Task: estimate the r2SCAN+rVV10 result for the reaction O-Sn(tBu)(NMe2)2* + NH3 → O-Sn(tBu)(NH2)(NMe2)* + HNMe2 (co-reactant's ligand exchange; following O-H* + Sn(tBu)(NMe2)3 → O-Sn(tBu)(NMe2)2* + HNMe2; the grafted Sn is bonded to one O of the surface) on SiO2(101) (α-cristobalite, 4.9 single silanols/nm²) (1.63 nm² surface cell).
Answer: zero-point correction to the activation barrier (from the adsorbed state) -0.04 eV, zero-point correction to the transition-state energy (relative to the separated reactants) 0.06 eV, zero-point correction to the adsorption energy before reaction 0.10 eV and zero-point correction to the reaction energy (from the separated reactants to the separated products) 0.06 eV

Task: estimate the r2SCAN+rVV10 result for the etch step (*N)2SiF2 + Cl(g) → (*N)SiClF2 + *N• (Cl• breaking the Si-N back bond, from the Si side; once the site has reacted with 1 HF; the site also has a dative bond to *NH2) on Si3N4(0001) (beta phase) with surface concentrations of 6.0 × 10¹⁴ F/cm² and 6.0 × 10¹⁴ NH/cm² (surface unit cell of 1.50 nm²) (remark: the gas has taken charge in one state, which semilocal DFT tends to put too low; the saddle covers only a later part of the step; the saddle may be that of another motion).
Answer: zero-point correction to the activation barrier (from the adsorbed state) -0.01 eV